DFT results

formula & space group & case & theory & remark & result \\
\hline
rutile TiO₂ with 2 Ti replaced by Al and 1 oxygen vacancy in a supercell of 16 formula units & - & lowest arrangement found, (110) film at +2% biaxial strain, space group Cm, the ideal rutile cell's axes a ≤ b, single domain at 0 K and fixed strain & LDA & the same calculation in r2SCAN+rVV10 missed its lab check; the rutile cell can't hold a distortion that may lower it; for one orientation of the dopants; the cell is polar, so this may be a frozen ferroelectric's response; undoped rutile TiO2 comes out much too soft & out-of-plane dielectric constant between fields of ±1 MV/cm 47.9; field-induced polarization perpendicular to the film at 1 MV/cm, for the stiffer field polarity 4.13 μC/cm²; energy-storage density W at 1 MV/cm normal to the film in the stiffer sense 2.05 J/cm³ \\
diamond cubic Si & Fd-3m & interstitial Sc, net spin 1 μB at charge +2 and 2 μB at charge +1 & HISS & the spin is unsure; such values missed their lab check & classical (Franck-Condon) emission energy for radiative electron capture at charge +2 0.57 eV; E_opt (vertical), electron photoionization to the conduction band from charge +1 0.70 eV; vertical emission energy for recombination of a valence band hole with the defect in charge state +1 0.71 eV; vertical photoionisation energy for hole release from charge state +2 0.85 eV \\
w-AlN & - & antimony on the aluminum site (Sb_Al), charge +2 & PBEsol & - & on-site force constant of Sb along the softest direction 29.7 eV/Å²; Sb self-force constant in the principal direction of intermediate stiffness 34.2 eV/Å²; largest eigenvalue of the on-site force-constant matrix of Sb 34.2 eV/Å² \\
interstitial chlorine in amorphous InGaZnO₄ quenched at 3 K/ps & - & at a site where it rests at charge -1 as a chloride ion, with Cl bonded to In at 2.64 Å, Ga at 2.65 Å, Fermi level at the conduction band minimum, against ½Cl2 & HSE06 (relaxed in HSE06) & a learned potential made the glass; not checked against measurements; one site in one model & energy of formation for charge state -1 -0.94 eV \\